orthorhombic Rh2PtCuAl8 (C222) by TM → N(E) within ~0.4 eV of E_F 0.407 states/eV per atom
orthorhombic TiMn2Pt3 (Cmmm) by r2SCAN (remark: not the ground state; doubtful) → N(E) within ~0.4 eV of E_F 0.491 states/eV per atom, spin polarization near E_F -27.78 %, Voigt–Reuss–Hill shear modulus 77.52 GPa, polycrystalline Young's modulus (Hill) 203.4 GPa, maximum site-projected spin moment 4.196 μ_B, Poisson's ratio (Hill) 0.312
hexagonal BaNi3Zn2 (P6/mmm), neutral Ni(Zn) center, 36-atom simulation cell by PBEsol → N(E) within ~0.4 eV of E_F 0.595 states/eV per atom
trigonal WMo2AlN4 (P3m1), neutral H(i) center, 32-atom simulation cell by r2SCAN → N(E) within ~0.4 eV of E_F 0.476 states/eV per atom
L12 PtNi3 by LDA (VWN) → N(E) within ~0.4 eV of E_F 1.640 states/eV per atom, spin polarization near E_F -43.30 %, maximum site-projected spin moment 0.644 μ_B
tetragonal Sr2Ag4ZnAl3 (P-4m2), Tl(Al) center (4-fold site), on 1 of 12 sublattice sites by r2SCAN+D3(BJ)-ATM+SOC → N(E) within ~0.4 eV of E_F 0.505 states/eV per atom
C15 TiCo2 by SG4 → N(E) within ~0.4 eV of E_F 1.398 states/eV per atom
D022 NbAl3 (I4/mmm), Sn substituting for Al (site 1 of 2), 1 in 27 by HISS → N(E) within ~0.4 eV of E_F 0.097 states/eV per atom
A15 Mo3Sn (Pm-3n), Ti substituting for Sn, 1 in 8 by mBEEF → N(E) within ~0.4 eV of E_F 0.573 states/eV per atom
orthorhombic NiCuSn2 (Pmma), Li(Ni) center, on 1 of 8 sublattice sites by r2SCAN+rVV10 → N(E) within ~0.4 eV of E_F 0.437 states/eV per atom
rhombohedral CaLa2Ag2Al7 (R3m) by r2SCAN → N(E) within ~0.4 eV of E_F 0.402 states/eV per atom, Ca3Ag2Al7–La3Ag2Al7 mixing energy (R-3m endmembers as reference) 4.297 meV per atom
trigonal Nb4VC2N3 (P3m1) by r2SCAN+rVV10 → N(E) within ~0.4 eV of E_F 0.477 states/eV per atom
trigonal TiNi3Zn2 (P-3m1), Ag(Zn) center (site 1 of 3), on 1 of 12 sublattice sites by MS1 → N(E) within ~0.4 eV of E_F 0.658 states/eV per atom
tetragonal YAgIn5 (P4/mmm), Cd(In) center (12-fold site), on 1 of 20 sublattice sites by r2SCAN → N(E) within ~0.4 eV of E_F 0.386 states/eV per atom
cubic RuO2 (ruthenium(IV) oxide) (Pa-3), Si(O) center, x_Si = 6.25% by PBEsol → N(E) within ~0.4 eV of E_F 0.567 states/eV per atom
monoclinic HfZrTaSi6 (P2), neutral Hf(Ta) center, 36-atom simulation cell by PBEsol → N(E) within ~0.4 eV of E_F 0.310 states/eV per atom
tetragonal ScPd9Ag2 (P4/mmm), Cu(Ag) center, on 1 of 8 sublattice sites by HSEsol → N(E) within ~0.4 eV of E_F 0.610 states/eV per atom
tetragonal ZrPd14In (P4/mmm), neutral V(Pd) center (site 5 of 5), 32-atom simulation cell by AM05 → N(E) within ~0.4 eV of E_F 1.058 states/eV per atom
tetragonal Ba2Au5Ge3 (P-4m2), neutral V(Au) center (site 3 of 4), 30-atom simulation cell by r2SCAN → N(E) within ~0.4 eV of E_F 0.358 states/eV per atom
tetragonal CuO (copper(II) oxide) (P4_2/mmc), As(Cu) center, on 1 of 16 sublattice sites by r2SCAN+SOC → N(E) within ~0.4 eV of E_F 0.595 states/eV per atom
cubic Fe3Ge (Pm-3m), Nb(Fe) center, on 1 of 24 sublattice sites by HSE06 → N(E) within ~0.4 eV of E_F 0.316 states/eV per atom, spin polarization near E_F -35.71 %, total spin magnetic moment of the cell 63.87 μ_B, maximum site-projected spin moment 3.066 μ_B
NbTi2Si3C6 (P3m1), neutral Nb-on-Si antisite (site 1 of 3), 48-atom cell by PBEsol → N(E) within ~0.4 eV of E_F 0.286 states/eV per atom
tetragonal Pd6AgBi (P4/mmm) by r2SCAN+SOC → N(E) within ~0.4 eV of E_F 0.733 states/eV per atom
monoclinic Ba8AuN2 (C2/m) by r2SCAN+SOC → N(E) within ~0.4 eV of E_F 0.847 states/eV per atom